Computed values

- Mg4Mn4Si3Ge in I4mm: HSE06 (remark: not the ground state) net magnetic moment 1.36 μB/atom
- CsLaTe2 in R3m: PBEsol formation energy -1.44 eV/atom